| Crystal | Symmetry | System | Method | Result |
|---|---|---|---|---|
| CuNiSn4 | P4/mmm, tetragonal | - | AM05 | density of states within about 0.2 eV of the Fermi level 0.357 states/eV per atom |
| MnTe4Ti | P-3m1, trigonal | under 1.5 GPa pressure | DFT-LDA | density of states within about 0.2 eV of the Fermi level 0.650 states/eV per atom; spin polarisation near the Fermi level -28.86 %; largest spin moment on one atom 2.766 μB |
| LaMgZn2Al2 | P-3m1 | - | DFT (PBEsol) | density of states within about 0.2 eV of the Fermi level 0.453 states/eV per atom; shear modulus (Hill average) 38.83 GPa; Young's modulus (Hill average) 97.97 GPa; elastic constant C11 138.9 GPa; elastic constant C12 43.13 GPa; elastic constant C13 39.84 GPa |
| BaCu2ScSi2 | P-3m1, trigonal | - | r2SCAN meta-GGA | density of states within about 0.2 eV of the Fermi level 0.365 states/eV per atom; Drude plasma energy (mean over directions) 3.245 eV; Drude plasma energy (in the basal plane) 3.582 eV; Drude plasma energy (along c) 2.435 eV; resistivity times mean free path, ρλ (mean over directions) 24.79 10⁻¹⁶ Ω m²; resistivity times mean free path, ρλ (in the basal plane) 21.51 10⁻¹⁶ Ω m² |
| MoPt | P4/nmm | - | HSE06 hybrid DFT | density of states within about 0.2 eV of the Fermi level 0.457 states/eV per atom; mean Fermi velocity 7.098 10⁵ m/s |
| C4Cr2HfSi | P3m1, trigonal | - | r2SCAN+rVV10 | density of states within about 0.2 eV of the Fermi level 0.394 states/eV per atom |
| Cu2GeHgSSe2Te | P1, triclinic | - | DFT (PBEsol) | density of states within about 0.2 eV of the Fermi level 0.066 states/eV per atom |
| Cd3MgO4 | Pmmm, orthorhombic | - | AM05 | density of states within about 0.2 eV of the Fermi level 0.085 states/eV per atom |
| AuLiTe | F-43m, cubic | - | mBEEF | density of states within about 0.2 eV of the Fermi level 0.047 states/eV per atom |
| La2AuAg3 | Pmm2 | at 2 GPa | HSE06 hybrid DFT | density of states within about 0.2 eV of the Fermi level 0.640 states/eV per atom |
| AgCu4Pt | F-43m, cubic | - | DFT (PBEsol) | density of states within about 0.2 eV of the Fermi level 0.397 states/eV per atom; shear modulus (Hill average) 59.19 GPa; Young's modulus (Hill average) 159.5 GPa; elastic constant C11 236.2 GPa; elastic constant C12 143.0 GPa; elastic constant C44 69.46 GPa |
| Ba2Al6BiSb | Amm2 | - | r2SCAN+SOC | density of states within about 0.2 eV of the Fermi level 0.331 states/eV per atom |
| AlMgSn2Sr | I-4m2, tetragonal | - | HSE12 | density of states within about 0.2 eV of the Fermi level 0.279 states/eV per atom |
| NiTa | P4/nmm, tetragonal | +1.5% isotropic strain within the (001) plane | DFT-LDA | density of states within about 0.2 eV of the Fermi level 0.575 states/eV per atom; mean Fermi velocity 4.277 10⁵ m/s; energy relative to the unstrained cell 6.265 meV/atom; mean in-plane stress, positive in tension 4.816 GPa |
| AgAlAu2 | P4/mmm, tetragonal | - | AM05 | density of states within about 0.2 eV of the Fermi level 0.265 states/eV per atom; mean Fermi velocity 10.88 10⁵ m/s |
| Fe3Ge2Pb | P-6m2, hexagonal | - | BEEF-vdW | density of states within about 0.2 eV of the Fermi level 0.712 states/eV per atom; spin polarisation near the Fermi level -10.77 %; largest spin moment on one atom 2.277 μB |